{"compound": "ZrGe5N8", "space_group": "I-4, tetragonal", "method": "PET-MAD-S 1.6 (machine-learned potential)", "remark": "doubtful: the cell is unstable against strain in DFT", "compression modulus [GPa]": 180}
{"compound": "Mn5Fe2Ni3", "space_group": "P4/mmm, tetragonal", "method": "DFT (PBEsol)", "length of lattice vector a [Å]": 2.849, "cell length c [Å]": 13.95, "theoretical density [g/cm^3]": 8.247, "⟨d_NN⟩ [Å]": 2.442, "smallest interatomic separation [Å]": 2.426}
{"compound": "IrCuAl2", "space_group": "Cmme, orthorhombic", "system": "neutral iridium vacancy, 32 atoms/cell", "method": "HSEsol+SOC", "DOS within ~0.4 eV of E_F [states/eV per atom]": 0.158}
{"compound": "(11-20) ZrHgS2 surface", "space_group": "R-3m, rhombohedral", "system": "t_film = 5.4 Å", "method": "hybrid DFT (HSE06)", "computed E_g^dir [eV]": 1.038}
{"compound": "GeSeTe", "space_group": "Pmm2, orthorhombic", "system": "two-dimensional crystal, N = 3 layers", "method": "HSE06+D3(BJ)", "DOS within ~0.2 eV of E_F [states/eV per atom]": 0.169}
{"compound": "(3 1 1) β1-Ni3Si surface", "system": "t_film = 6.3 Å", "method": "DFT (r2SCAN)", "WF [eV]": 4.77}
{"compound": "(11-20) SrAgP surface", "space_group": "P6_3/mmc, hexagonal", "system": "t_film = 6.5 Å", "method": "DFT (PBEsol)", "electron affinity [eV]": 3.93}
{"compound": "MnCr2GeSe6", "space_group": "R3, rhombohedral", "method": "DFT (r2SCAN)", "length of lattice vector a [Å]": 6.475, "cell length c [Å]": 17.33}
{"compound": "(1 1 0) Fe3Pd5 surface", "space_group": "P4/mmm, tetragonal", "system": "t_film = 3.8 Å", "method": "EAM (force field)", "surface energy γ [J m-2]": 1.73}
{"compound": "(1 0 0) BaMgS2 surface", "space_group": "Pnma, orthorhombic", "system": "t_film = 10.7 Å", "method": "DFT (r2SCAN)", "electron affinity [eV]": 3.40}
{"compound": "FePO4", "space_group": "P-1, triclinic", "system": "neutral iron vacancy, 36 atoms/cell", "method": "r2SCAN+rVV10", "remark": "doubtful", "maximum local spin moment [μB]": 3.954}
{"compound": "MoRuAl4", "space_group": "Cmmm, orthorhombic", "method": "DFT (r2SCAN)", "length of lattice vector a [Å]": 4.509, "lattice parameter b [Å]": 8.492, "cell length c [Å]": 4.529, "theoretical density [g/cm^3]": 5.841, "⟨d_NN⟩ [Å]": 2.626, "smallest interatomic separation [Å]": 2.622}
{"compound": "Cr3Ge", "space_group": "Pm-3n, cubic", "system": "cobalt replacing germanium, 1 out of 8", "method": "DFT (r2SCAN)", "DOS within ~0.4 eV of E_F [states/eV per atom]": 0.785}
{"compound": "Y2Ir3AuSi4", "space_group": "C222, orthorhombic", "system": "neutral gold vacancy, vs. pure elements, 40 atoms/cell", "method": "DFT (r2SCAN)", "defect formation energy [eV]": 0.62}
{"compound": "Ta2NbSi3C6", "space_group": "P3m1", "system": "Ge substituting for C (site 6 of 6), 1 in 24", "method": "DFT (r2SCAN)", "length of lattice vector a [Å]": 3.253, "cell length c [Å]": 16.45, "⟨d_NN⟩ (dopant site, 4-fold coordination) [Å]": 2.230, "volumetric strain based on volume per atom [%]": 2.865}
{"compound": "YGaSe2", "space_group": "R-3m, rhombohedral", "method": "DFT (PBEsol)", "second-order elastic constant C44 [GPa]": 38.61, "Poisson's ratio (Voigt–Reuss–Hill average)": 0.222, "longitudinal acoustic velocity (polycrystalline average) [km/s]": 3.973, "isotropic aggregate V_S [km/s]": 2.375, "Debye temperature from elastic wave velocities [K]": 267.7}
{"compound": "HfWO5", "space_group": "C2/m", "system": "neutral Hf interstitial, 28-atom cell", "method": "DFT (r2SCAN)", "largest displacement of a host atom [Å]": 0.767}
{"compound": "Ta2Nb3Ru5", "space_group": "P2/m, monoclinic", "system": "lead replacing tantalum, 1 out of 6", "method": "TM", "remark": "doubtful: it includes the strain energy of another functional's geometry", "substitution energy [eV]": 1.82}
{"compound": "ScIrGa2", "space_group": "P2_1/m, monoclinic", "method": "DFT (PBEsol)", "min. optical phonon freq. at Γ (imag. as negative) [cm⁻¹]": 65.17}
{"compound": "Ca2VO4", "space_group": "Pbam", "method": "HSEsol", "magnetic moment per atom [Bohr magnetons per atom]": 0.14}
{"compound": "IrCo14Pt", "space_group": "P4/mmm, tetragonal", "method": "DFT (PBEsol)", "DOS within ~0.4 eV of E_F [states/eV per atom]": 1.240, "spin polarization P close to the Fermi level [%]": -44.45, "maximum local spin moment [μB]": 1.727}
{"compound": "Cs4Fe2O5", "space_group": "C2/c", "system": "neutral Cs vacancy (6-fold site), 44-atom cell", "method": "MS-PBEl", "remark": "not the ground state", "net spin magnetic moment per cell [μB]": 37, "maximum local spin moment [μB]": 3.901}
{"compound": "PbCd3Se2Te2", "space_group": "Amm2, orthorhombic", "method": "hybrid DFT (HSE06)", "average volume per atom [Å3/atom]": 32.8}
{"compound": "Rb3NaAu2Bi2", "space_group": "Pm, monoclinic", "method": "hybrid DFT (HSE06)", "computed E_g [eV]": 1.04}
{"compound": "Mo3VSe4Te4", "space_group": "P3m1, trigonal", "system": "neutral tellurium vacancy (site 3 of 4), vs. pure elements, 36 atoms/cell", "method": "BEEF-vdW", "remark": "doubtful: it includes the strain energy of another functional's geometry", "defect formation energy [eV]": 2.17}
{"compound": "Co4PtNi3", "space_group": "R3m, rhombohedral", "method": "MACE-MPA-0 (machine-learned potential)", "enthalpy of formation [eV atom⁻¹]": 0.03}
{"compound": "(10-10) Hf3Rh2PdAl3 surface", "space_group": "P-62m, hexagonal", "system": "t_film = 18.5 Å", "method": "DFT (PBEsol)", "WF [eV]": 4.16}
{"compound": "(0 1 0) PbO surface", "space_group": "P2_12_12_1, orthorhombic", "system": "t_film = 8.2 Å", "method": "GAM", "IP [eV]": 4.30}
{"compound": "ZrV3Ni8Ga4", "space_group": "Pm-3m", "method": "DFT (PBEsol)", "average volume per atom [Å3/atom]": 12.3}
{"compound": "CoGa5", "space_group": "I4/mcm, tetragonal", "system": "neutral gallium vacancy (9-fold site), 24 atoms/cell", "method": "HSEsol", "DOS within ~0.4 eV of E_F [states/eV per atom]": 0.285}
{"compound": "NaCl-type ScS", "system": "barium replacing scandium, 1 out of 16", "method": "DFT (PBEsol)", "length of lattice vector a [Å]": 5.228, "⟨d_NN⟩ (dopant site, 6-fold coordination) [Å]": 2.794, "volumetric strain based on volume per atom [%]": 4.774}
{"compound": "trirutile Ta2VO6", "system": "cobalt replacing tantalum, 1 out of 8", "method": "r2SCAN+rVV10", "remark": "not the ground state", "net spin magnetic moment per cell [μB]": 12, "maximum local spin moment [μB]": 2.612}